DFT results

Crystal & System & Theory & Remark & Result \\
\hline
amorphous In-Ga-Zn-O (In:Ga:Zn = 3:1:1) & O atom (bonded to 4 In; 3.23 Å from the defect) at an O vacancy with one H 2.9 Å away (charge -1; as H on metal; the missing O was bonded to 2 In, 1 Ga and 1 Zn; the metals nearest to the vacant site are In at 1.4 Å, Ga at 1.7 Å, In at 2.5 Å, Zn at 2.5 Å and In at 3.6 Å) & r²SCAN & such values missed their lab check; a learned potential made the glass; metals trap two of the electrons, and in HSE06 such forms are almost never as stable as charge +1 & quadrupole coupling C_Q of ¹⁷O 4.96 MHz; field-gradient asymmetry η 0.33 \\
amorphous ternary oxide containing indium and gallium in a mole ratio of 1 to 5 & O atom (bonded to 1 In and 2 Ga; 3.37 Å from the defect) at an O vacancy (charge 0; the missing O was bonded to 1 In and 2 Ga; nearest metals Ga at 1.6 Å, Ga at 2.1 Å, In at 2.2 Å, Ga at 3.0 Å and Ga at 3.3 Å) & LAK on r2SCAN geometries & such values missed their lab check; a learned potential made the glass & quadrupole coupling C_Q of ¹⁷O 4.65 MHz \\
amorphous In-Ga-Zn-O (In:Ga:Zn = 2:1:3) & O atom (bonded to 1 In, 1 Ga and 1 Zn; 3.61 Å from the defect) at interstitial H (charge +1; as a hydroxyl; nearest metals Ga at 2.4 Å, In at 2.5 Å, Zn at 2.6 Å, Zn at 2.7 Å and In at 3.2 Å) & HSE06 on r2SCAN geometries & such values missed their lab check; a learned potential made the glass; includes a lasting rearrangement of the glass & quadrupole coupling C_Q of ¹⁷O 5.02 MHz \\
amorphous In-Ga-Zn-O (In:Ga:Zn = 2:3:1) & O atom (bonded to 1 In and 3 Ga; 3.41 Å from the defect) at an O vacancy (charge +2; the missing O was bonded to 1 In and 2 Ga; nearest metals Ga at 1.9 Å, Ga at 2.3 Å, In at 2.5 Å, In at 3.0 Å and Ga at 3.2 Å) & LAK on r2SCAN geometries & such values missed their lab check; a learned potential made the glass & quadrupole coupling C_Q of ¹⁷O 3.67 MHz \\
amorphous ternary oxide containing indium and zinc in a mole ratio of 1 to 1 & O atom (bonded to 1 In and 2 Zn; to 2 In and 2 Zn without the defect; 3.12 Å from the defect) at an O vacancy (charge +2; the missing O was bonded to 1 In and 2 Zn; nearest metals Zn at 2.1 Å, Zn at 2.1 Å, In at 2.5 Å, In at 3.4 Å and Zn at 3.5 Å) & LAK on r2SCAN geometries & such values missed their lab check; a learned potential made the glass & quadrupole coupling C_Q of ¹⁷O 4.08 MHz \\
amorphous ternary oxide containing gallium and zinc in a mole ratio of 5 to 1 & O atom (bonded to 2 Ga and 1 Zn; 3.05 Å from the defect) at an O vacancy holding two H (charge +2; as one H on metal and a hydroxyl; the missing O was bonded to 3 Ga; nearest metals Ga at 1.8 Å, Ga at 1.8 Å, Ga at 2.5 Å, Ga at 3.3 Å and Ga at 3.4 Å) & LAK on r2SCAN geometries & such values missed their lab check; a learned potential made the glass & quadrupole coupling C_Q of ¹⁷O 4.88 MHz \\
amorphous ternary oxide containing gallium and zinc in a mole ratio of 2 to 1 & O atom (bonded to 3 Ga and 1 Zn; 3.00 Å from the defect) at interstitial H (charge -1; as a hydroxyl; nearest metals Zn at 2.3 Å, Ga at 2.4 Å, Ga at 2.5 Å, Ga at 2.7 Å and Ga at 2.8 Å) & HSE06 on r2SCAN geometries & such values missed their lab check; a learned potential made the glass; metals trap two of the electrons; includes a lasting rearrangement of the glass & quadrupole coupling C_Q of ¹⁷O 3.55 MHz \\
amorphous In-Ga-Zn oxide (In:Ga:Zn = 1:1:4) & O atom (bonded to 4 Zn; 2.53 Å from the defect) at an O vacancy with one H 4.2 Å away (charge -1; as H on metal; the missing O was bonded to 4 Zn; the metals nearest to the vacant site are Zn at 1.5 Å, Zn at 1.7 Å, In at 2.1 Å, Zn at 2.7 Å and Zn at 3.3 Å) & HSE06 on r2SCAN geometries & such values missed their lab check; a learned potential made the glass; it may ionize in a larger cell; metals trap two of the electrons, and in HSE06 such forms are almost never as stable as charge +1 & quadrupole coupling C_Q of ¹⁷O -1.28 MHz \\
amorphous In-Ga-Zn oxide (In:Ga:Zn = 1:2:1) & O atom (bonded to 3 In and 1 Ga; 2.78 Å from the defect) at an O vacancy with two H 2.2 and 4.7 Å away (charge +2; as one H on metal and a hydroxyl; the missing O was bonded to 2 In, 1 Ga and 1 Zn; the metals nearest to the vacant site are Zn at 2.0 Å, Ga at 2.1 Å, In at 2.5 Å, In at 2.9 Å and Ga at 3.2 Å) & HSE06 on r2SCAN geometries & such values missed their lab check; a learned potential made the glass & quadrupole coupling C_Q of ¹⁷O 2.06 MHz \\
amorphous In-Ga oxide (In:Ga = 2:1) & O atom (bonded to 3 In and 1 Ga; 3.57 Å from the defect) at an O vacancy (charge 0; the missing O was bonded to 4 In; nearest metals In at 1.8 Å, In at 1.9 Å, In at 2.4 Å, In at 2.5 Å and Ga at 3.5 Å) & r²SCAN & such values missed their lab check; a learned potential made the glass & quadrupole coupling C_Q of ¹⁷O 1.82 MHz; field-gradient asymmetry η 0.85 \\
amorphous ternary oxide containing indium and zinc in a mole ratio of 2 to 1 & O atom (bonded to 1 In and 3 Zn; 2.69 Å from the defect) at an O vacancy with one H 3.7 Å away (charge -1; as H on metal; the missing O was bonded to 1 In and 2 Zn; the metals nearest to the vacant site are Zn at 1.7 Å, In at 1.8 Å, Zn at 1.8 Å, Zn at 3.0 Å and In at 3.4 Å) & r²SCAN & such values missed their lab check; a learned potential made the glass; it may ionize in a larger cell; metals trap two of the electrons, and in HSE06 such forms are almost never as stable as charge +1 & quadrupole coupling C_Q of ¹⁷O 2.48 MHz; field-gradient asymmetry η 0.60 \\
amorphous In-Ga-Zn-O (In:Ga:Zn = 1:1:2) & O atom (bonded to 1 Ga and 2 Zn; 3.52 Å from the defect) at an O vacancy (charge 0; the missing O was bonded to 1 In, 1 Ga and 2 Zn; nearest metals Ga at 1.6 Å, In at 1.6 Å, Zn at 2.7 Å, Zn at 2.9 Å and Ga at 3.1 Å) & r²SCAN & such values missed their lab check; a learned potential made the glass & quadrupole coupling C_Q of ¹⁷O 4.26 MHz; field-gradient asymmetry η 0.64 \\
amorphous In-Ga-Zn-O (In:Ga:Zn = 3:2:1) & O atom (bonded to 2 In and 2 Ga; 3.98 Å from the defect) at interstitial H (charge -1; as H on metal; nearest metals Ga at 1.7 Å, In at 2.1 Å, In at 2.1 Å, In at 2.9 Å and Ga at 3.2 Å) & HSE06 on r2SCAN geometries & such values missed their lab check; a learned potential made the glass; usually not the lowest form at this charge & quadrupole coupling C_Q of ¹⁷O -3.33 MHz \\
amorphous In-Ga-Zn-O (In:Ga:Zn = 1:4:1) & O atom (bonded to 1 In and 3 Ga at 1.92 to 2.20 Å), undefected host, quenched structure no. 7 & HSE06 on r2SCAN geometries & such values missed their lab check; a learned potential made the glass & quadrupole coupling C_Q of ¹⁷O 2.66 MHz \\
amorphous In2O3 & O atom (bonded to 3 In; 3.22 Å from the defect) at interstitial H (charge -1; as a hydroxyl; nearest metals In at 2.6 Å, In at 2.7 Å, In at 2.7 Å, In at 2.8 Å and In at 2.9 Å) & r²SCAN & such values missed their lab check; a learned potential made the glass; it may ionize in a larger cell; metals trap two of the electrons, and in HSE06 such forms are almost never as stable as charge +1; includes a lasting rearrangement of the glass & quadrupole coupling C_Q of ¹⁷O 3.46 MHz; field-gradient asymmetry η 0.45 \\
amorphous Ga2O3 & O atom (bonded to 3 Ga; 3.54 Å from the defect) at interstitial H (charge +1; as a hydroxyl; nearest metals Ga at 2.3 Å, Ga at 2.4 Å, Ga at 2.4 Å, Ga at 2.5 Å and Ga at 2.9 Å) & HSE06 on r2SCAN geometries & such values missed their lab check; a learned potential made the glass & quadrupole coupling C_Q of ¹⁷O 6.64 MHz \\
amorphous ternary oxide containing gallium and zinc in a mole ratio of 1 to 2 & O atom (bonded to 2 Ga and 2 Zn; to 1 Ga and 2 Zn without the defect; 3.17 Å from the defect) at an O vacancy (charge 0; the missing O was bonded to 1 Ga and 3 Zn; nearest metals Ga at 1.4 Å, Zn at 2.0 Å, Zn at 2.4 Å, Zn at 2.5 Å and Ga at 3.4 Å) & LAK on r2SCAN geometries & such values missed their lab check; a learned potential made the glass; includes a lasting rearrangement of the glass & quadrupole coupling C_Q of ¹⁷O 3.18 MHz \\
amorphous ternary oxide containing gallium and zinc in a mole ratio of 1 to 1 & O atom (bonded to 3 Ga at 1.86 to 2.03 Å), undefected host, quenched structure no. 8 & HSE06 on r2SCAN geometries & such values missed their lab check; a learned potential made the glass; the sign means little, as η is near 1 & quadrupole coupling C_Q of ¹⁷O 5.21 MHz \\
amorphous ternary oxide containing indium and gallium in a mole ratio of 1 to 2 & O atom (bonded to 2 In and 2 Ga; 3.61 Å from the defect) at interstitial H (charge +1; as a hydroxyl; nearest metals Ga at 2.5 Å, In at 2.6 Å, Ga at 2.6 Å, In at 2.7 Å and In at 2.9 Å) & LAK on r2SCAN geometries & such values missed their lab check; a learned potential made the glass & quadrupole coupling C_Q of ¹⁷O 3.48 MHz \\
amorphous ternary oxide containing indium and zinc in a mole ratio of 1 to 5 & O atom (bonded to 4 Zn at 1.95 to 2.05 Å), undefected host, quenched structure no. 4 & HSE06 on r2SCAN geometries & such values missed their lab check; a learned potential made the glass & quadrupole coupling C_Q of ¹⁷O 3.30 MHz \\
amorphous ternary oxide containing gallium and zinc in a mole ratio of 1 to 5 & O atom (bonded to 2 Ga and 1 Zn; 3.19 Å from the defect) at an O vacancy (charge +2; the missing O was bonded to 2 Ga and 1 Zn; nearest metals Ga at 2.1 Å, Zn at 2.6 Å, Zn at 3.0 Å, Ga at 3.3 Å and Zn at 3.4 Å) & LAK on r2SCAN geometries & such values missed their lab check; a learned potential made the glass & quadrupole coupling C_Q of ¹⁷O -4.37 MHz \\
amorphous ternary oxide containing indium and gallium in a mole ratio of 3 to 1 & O atom (bonded to 2 In and 2 Ga; 3.43 Å from the defect) at an O vacancy with one H 3.2 Å away (charge -1; as H on metal; the missing O was bonded to 4 In; the metals nearest to the vacant site are In at 1.8 Å, In at 1.8 Å, In at 2.4 Å, In at 3.8 Å and In at 3.8 Å) & HSE06 on r2SCAN geometries & such values missed their lab check; a learned potential made the glass; metals trap two of the electrons, and in HSE06 such forms are almost never as stable as charge +1 & quadrupole coupling C_Q of ¹⁷O -2.63 MHz \\
amorphous In-Ga-Zn-O (In:Ga:Zn = 5:1:3) & O atom (bonded to 3 In; 3.22 Å from the defect) at an O vacancy holding one H (charge +1; as H on metal; the missing O was bonded to 2 In and 2 Zn; nearest metals In at 1.9 Å, Zn at 2.0 Å, Zn at 2.4 Å, In at 2.6 Å and Ga at 3.5 Å) & HSE06 on r2SCAN geometries & such values missed their lab check; a learned potential made the glass & quadrupole coupling C_Q of ¹⁷O 5.27 MHz \\
amorphous In-Zn oxide (In:Zn = 1:2) & O atom (bonded to 1 In and 3 Zn; 3.83 Å from the defect) at an O vacancy holding one H (charge +1; as H on metal; the missing O was bonded to 4 Zn; nearest metals Zn at 1.8 Å, Zn at 1.8 Å, Zn at 2.0 Å, Zn at 2.4 Å and Zn at 3.1 Å) & r²SCAN & such values missed their lab check; a learned potential made the glass & quadrupole coupling C_Q of ¹⁷O -1.82 MHz; field-gradient asymmetry η 0.71 \\
amorphous In-Ga-Zn-O (In:Ga:Zn = 4:1:1) & O atom (bonded to 2 In and 1 Zn; 2.99 Å from the defect) at an O vacancy (charge +2; the missing O was bonded to 2 In and 1 Ga; nearest metals In at 2.0 Å, Ga at 2.1 Å, In at 2.7 Å, Zn at 3.1 Å and Ga at 3.1 Å) & LAK on r2SCAN geometries & such values missed their lab check; a learned potential made the glass & quadrupole coupling C_Q of ¹⁷O 3.81 MHz \\
amorphous In-Ga-Zn-O (In:Ga:Zn = 1:3:6) & O atom (bonded to 1 In and 2 Ga; 2.39 Å from the defect) at an O vacancy holding one H (charge -1; as H on metal; the missing O was bonded to 1 In, 1 Ga and 2 Zn; nearest metals Zn at 1.6 Å, Zn at 1.8 Å, Ga at 2.2 Å, In at 2.3 Å and Zn at 2.6 Å) & LAK on r2SCAN geometries & such values missed their lab check; a learned potential made the glass; it may ionize in a larger cell; metals trap two of the electrons, and in HSE06 such forms are almost never as stable as charge +1 & quadrupole coupling C_Q of ¹⁷O 4.82 MHz \\
amorphous In-Ga-Zn-O (In:Ga:Zn = 10:1:1) & O atom (bonded to 2 In and 1 Ga; 3.01 Å from the defect) at an O vacancy (charge +2; the missing O was bonded to 4 In; nearest metals In at 2.3 Å, In at 2.5 Å, In at 2.5 Å, In at 3.1 Å and In at 3.6 Å) & LAK on r2SCAN geometries & such values missed their lab check; a learned potential made the glass & quadrupole coupling C_Q of ¹⁷O 3.74 MHz \\
am-InGaZnO4 & O atom (bonded to 1 In and 1 Ga; to 2 In and 1 Ga without the defect; 1.67 Å from the defect) at interstitial H (charge +1; as a hydroxyl; nearest metals Ga at 2.5 Å, Ga at 2.5 Å, In at 2.8 Å, In at 2.8 Å and Ga at 3.2 Å) & LAK on r2SCAN geometries & such values missed their lab check; a learned potential made the glass; includes a lasting rearrangement of the glass; the sign means little, as η is near 1 & quadrupole coupling C_Q of ¹⁷O 5.04 MHz \\
amorphous ternary oxide containing indium and gallium in a mole ratio of 1 to 1 & O atom (bonded to 3 In and 1 Ga at 1.87 to 2.31 Å), undefected host, quenched structure no. 7 & r²SCAN & such values missed their lab check; a learned potential made the glass & quadrupole coupling C_Q of ¹⁷O 2.02 MHz; field-gradient asymmetry η 0.54 \\
amorphous ternary oxide containing indium and zinc in a mole ratio of 5 to 1 & O atom (bonded to 3 In; 3.89 Å from the defect) at an O vacancy holding two H (charge 0; as two H on metals; the missing O was bonded to 3 In; nearest metals In at 2.0 Å, In at 2.3 Å, In at 2.5 Å, Zn at 2.9 Å and In at 3.4 Å) & r²SCAN & such values missed their lab check; a learned potential made the glass & quadrupole coupling C_Q of ¹⁷O 5.33 MHz; field-gradient asymmetry η 0.24 \\
amorphous In-Ga-Zn oxide (In:Ga:Zn = 3:1:2) & O atom (bonded to 3 In and 1 Ga; 3.69 Å from the defect) at interstitial H (charge -1; as a hydroxyl; nearest metals Ga at 2.6 Å, In at 2.7 Å, In at 2.7 Å, Zn at 2.8 Å and Zn at 2.8 Å) & HSE06 on r2SCAN geometries & such values missed their lab check; a learned potential made the glass; metals trap two of the electrons, and in HSE06 such forms are almost never as stable as charge +1; includes a lasting rearrangement of the glass & quadrupole coupling C_Q of ¹⁷O 2.56 MHz \\